Calculated properties

DFT-PBEsol gives KHS (Pmc21) a median energy of optical transitions of 7.933 eV.
AM05 gives RhPS (P213) a median energy of optical transitions of 3.348 eV.